DFT results

Formula, Space group, Case, Method, Remark, Result, observed
AlSc₃O₆, #146, -, RPBE, -, electron band mass 2.65 m_e, -
NiAs-type MnSb, -, spins alternating (0001) planes, MS2, -, electronic density of states near the Fermi level (within about 0.4 eV) 0.737 states/eV per atom; largest on-site spin moment 3.329 μ_B, "MnSb (NiAs type, P63/mmc): ordered moment = 3.3 μB (powder, for Mn, 293 K, magnetic form factor extrapolated to zero scattering vector, neutron diffraction)"
NiBi2PbO6, R3, -, PBE+U, -, electron band mass 1.46 m_e, -
Ga3BP3Sb, Pmm2, -, PET-OMAD-S (machine-learned potential), -, lowest Γ-point phonon frequency excluding acoustic modes (imaginary reported as negative) 63.69 cm⁻¹, -
ZrSi₃C₂Ge₂, #160, at 16 GPa, GFN1-xTB (tight binding), -, calculated band gap 0.00 eV, -
VN, #186, -, MACE-MPA-0 (machine-learned potential), doubtful: it relaxed to a cell whose proportions differ from the given one's by over 8%, formation enthalpy -0.91 eV/atom, "VN (face centred cubic, Fm-3m): formation enthalpy = -218 kJ/mol"
PbZrBa₂O₆, #123, +2.4% biaxial strain in the (001) plane, AM05, doubtful: the gap is so narrow that the bands may be inverted, mh* (harmonic average over directions) 1.374 m_e, -
WMoGeSi3, Pm, -2% biaxial strain in the (001) plane, PBEsol, -, maximum distance from W to its first-shell neighbors 2.749 Å; lattice strain perpendicular to the (001) planes 0.913 %, -